Simulation summary

optB88-vdW//r2SCAN+rVV10 run on amorphous HfO2 with 6.7 OH per nm², reaction O-H* + HfCl4 → O-HfCl3* + HCl at a full inhibitor layer of hexanethiol (bound by HexSH + OH* → C6H13S* + H2O; 4.2 per nm²), less one molecule per cell,, 1.19 nm² cell (remark: not checked against measurements; a higher saddle may lie on the way; an unconfirmed saddle; one patch of a glass that a learned potential made) finished: transition-state energy (relative to the separated reactants) = -1.19 eV, activation barrier (from the adsorbed state) = 0.62 eV, shift of the transition-state energy by the inhibitor (inhibited less uninhibited surface, each at its best site) = 0.30 eV